Calculated properties

HSE run on ordered Hf₀.₆Ti₀.₄Se₂, indium-on-hafnium substitution (In_Hf) (site 2 of 2) in a sheet, sublattice concentration 1/6 finished: calculated widest DOS gap near the Fermi level E_F = 0.638 eV, calculated energy gap between occupied and unoccupied states = 0.000 eV
r²SCAN run on TiW₂ (space group Fd3̄m), neutral tungsten monovacancy (V_W), supercell of 24 atoms finished: density of states within about 0.4 eV of the Fermi energy = 0.719 states/eV per atom
PET-OMAD-S (machine-learned potential) run on InSbSe2 (space group R-3m), (11-20) surface, 6.2 Å film finished: surface energy = 0.46 J/m^2
r²SCAN run on Pd5Cu2Sb (space group Fmmm), Ga substituting for Sb, 1 in 4 finished: substitution energy = -0.25 eV
AM05 run on cubic Rb₃Bi, (110) surface, t_film = 12.6 Å finished: surface energy = 0.24 J/m^2
PET-OMAD-S (machine-learned potential) run on CsRb₃Ge₂Cl₆Br₂ (space group Amm2) finished: formation enthalpy = -1.51 eV atom⁻¹
HSE run on ordered Mg₀.₂₅Cd₀.₇₅S (space group P3m1), indium-on-magnesium substitution (In_Mg), sublattice concentration 1/4 (remark: doubtful: it includes the strain energy of another functional's geometry) finished: substitution energy = 2.86 eV
r²SCAN run on ordered Zr₀.₅Ti₀.₅N (space group P4mm), phosphorus-on-nitrogen substitution (P_N) (site 3 of 6), sublattice concentration 1/24 finished: cell parameter a = 3.171 Å, c lattice constant = 13.40 Å, ⟨d⟩ from the doped site to its 6 NNs = 2.387 Å, volume change per atom = 2.719 %
LDA+U run on Ba4NiSbO8 (space group Cmmm) finished: calculated widest DOS gap near the Fermi level E_F = 0.445 eV, calculated energy gap between occupied and unoccupied states = 0.425 eV
r²SCAN run on CsKZn₂SbP (space group C2/m) (remark: doubtful) finished: effective mass of electrons = 0.47 m_0
GGA-PBEsol run on Ca2Ir2GaSi (space group P4mm) finished: bulk modulus B = 77 GPa
BEEF-vdW run on Ta₃NbNi₂Si₄ (space group Cm) finished: cell volume per atom = 14.2 Å³ per atom
PET-OMat-S (machine-learned potential) run on WMoRu4Ir2 (space group Amm2), neutral Ru-on-Ir antisite, 32-atom cell, from the pure elements finished: E_form = 0.56 eV
HSE run on TiWN2 (space group P3m1), neutral Ti vacancy (site 2 of 2), 32-atom cell, from the pure elements (remark: doubtful: it includes the strain energy of another functional's geometry) finished: E_form = 2.65 eV
LDA run on HfVO4 (space group Pmmm), (001) surface, 10.0 Å film finished: magnetic moment per atom = 0.17 μB per atom
GGA-PBEsol run on Ni₂SiO₄ (space group Fd3̄m), sodium-on-nickel substitution (Na_Ni), sublattice concentration 1/16 (remark: doubtful: the moment doesn't fit the electron count, so bands are partly filled on this k-mesh) finished: net spin magnetisation per cell = 30.23 μB, largest on-site spin moment = 1.590 μB